[PBEsol+DMFT] tetragonal CrMg6MnO8 [P4/mmm], neutral vacant Mg site (site 1 of 3), 32-atom supercell: maximum PM-phase persistent d-shell moment = 4.798 μ_B, maximum equal-time d-shell moment = 4.818 μ_B
[HSE06] monoclinic GeNiP3 [Cc] (remark: doubtful: it includes the strain energy of another functional's geometry): enthalpy of formation = -0.2 eV per atom
[PBEsol] monoclinic Ag8ScZn4 [C2/m], neutral Zn antisite on the Ag site (14-fold site), 26-atom supercell: average DOS within approximately ±0.4 eV of the Fermi level = 0.432 states/eV per atom
[rVV10] rhombohedral HfS3Se3Zr2 [R3], 2D sheet, 3L (remark: doubtful): electron affinity χ = 5.3 eV
[r2SCAN+rVV10] orthorhombic yttrium scandate (YScO3) [Pnma], Hf at the Y position, 1 in every 8 substituted (remark: doubtful: it includes the strain energy of another functional's geometry): substitution energy E_sub = 3.0 eV
[PET-OMat-S (machine-learned potential)] trigonal MgS3Sr2 [P-3m1]: elastic stiffness constant C44 = 36.00 GPa, Hill-averaged Poisson ratio = 0.270, longitudinal wave velocity of the polycrystalline aggregate = 5.268 km/s, polycrystalline transverse sound velocity = 2.957 km/s, Debye temperature from elastic constants = 338.3 K
[PBEsol] trigonal AlC2Ta2Zr3 [P3m1], neutral vacant Zr site (site 3 of 3), 32-atom supercell: average DOS within approximately ±0.4 eV of the Fermi level = 0.615 states/eV per atom
[r2SCAN] D019 WIr3 [P63/mmc], (10-11) surface, 12.9 Å film: mean NN distance = 2.646 Å, extent of the slab's atomic coordinates along the surface normal = 12.11 Å, shortest interatomic distance = 2.584 Å
[HSE06] orthorhombic Al3As7Ga4 [Imm2], neutral native Al interstitial, 28-atom supercell (remark: doubtful): total magnetic moment per cell = 0.000 μ_B, highest spin moment of any atom = 0.000 μ_B
[HSE06+D3(BJ)] GeS2 [P42/nmc]: computed widest DOS gap near the Fermi level EF = 2.364 eV, computed HOMO-LUMO gap = 2.364 eV; vs experiment: GeS2 (amorphous): optical gap = 3.2 eV (298 K, approximate)
[r2SCAN] Ga2PSb, (010)-oriented slab, film thickness ca. 7 Å, Miller–Bravais indices {11-20} in the hexagonal parent, Al substitution at the outermost Ga positions (remark: doubtful): average DOS within approximately ±0.2 eV of the Fermi level = 0.418 states/eV per atom
[r2SCAN+D3(BJ)-ATM] In3Ga5Se5S3 [P3m1], As substituting for Se (site 5 of 5), 1 in 15: substitution energy E_sub = 2.1 eV
[HSE06] monoclinic AgInSn3(110) slab [C2/m], t_film = 12.7 Å: average DOS within approximately ±0.2 eV of the Fermi level = 0.317 states/eV per atom
[HSE06] orthorhombic AlInN4Sc2 [Pmm2]: computed widest DOS gap near the Fermi level EF = 2.311 eV, computed HOMO-LUMO gap = 2.311 eV
[r2SCAN] orthorhombic CuGa4Pd3Y3 [Imm2]: computed electronic band gap = 0.0 eV
[r2SCAN] cubic NTaTi3 [Pm-3m], C at the N position, 1 in every 8 substituted: average DOS within approximately ±0.4 eV of the Fermi level = 0.616 states/eV per atom
[PBEsol+DMFT] tetragonal Co2FeNi4Pt [P4/mmm]: maximum PM-phase persistent d-shell moment = 2.560 μ_B, maximum equal-time d-shell moment = 2.788 μ_B
[PBEsol] monoclinic S4SnV [P2_1/c]: magnetic moment = 0.2 μB per atom
[r2SCAN] Y6SiS5 [C2/m]: unit cell dimension a = 6.847 Å, b = 11.87 Å, c-axis length = 6.854 Å, conventional unit cell angle β = 109.4 °
[PBE0] orthorhombic AlGa2Sb3 [Pmm2], neutral Al antisite on the Ga site (site 2 of 3), 24-atom supercell: computed widest DOS gap near the Fermi level EF = 1.610 eV, computed HOMO-LUMO gap = 1.610 eV
[r2SCAN] tetragonal C2Nb3 [P4/mbm]: elastic stiffness constant C33 = 445.8 GPa, elastic stiffness constant C44 = 129.8 GPa, Hill-averaged Poisson ratio = 0.273, longitudinal wave velocity of the polycrystalline aggregate = 7.434 km/s, polycrystalline transverse sound velocity = 4.156 km/s, Debye temperature from elastic constants = 599.5 K
[r2SCAN+D3(BJ)+SOC] orthorhombic MgSe2Zn(010) slab [Pmc2_1], t_film = 21.3 Å (remark: doubtful: it includes the strain energy of another functional's geometry): surface energy γ = 0.6 J m-2
[HSE06] rhombohedral MnS6TiZr2 [R3], neutral Mn antisite on the Zr site (site 1 of 2), 30-atom supercell (remark: doubtful): total magnetic moment per cell = 16 μ_B, highest spin moment of any atom = 4.364 μ_B
[HSE06] orthorhombic strontium orthogermanate (Sr2GeO4) [Ama2], F at the O position (site 1 of 3), 1 in every 24 substituted: computed widest DOS gap near the Fermi level EF = 1.999 eV, computed HOMO-LUMO gap = 1.996 eV, total magnetic moment per cell = 1 μ_B, highest spin moment of any atom = 0.126 μ_B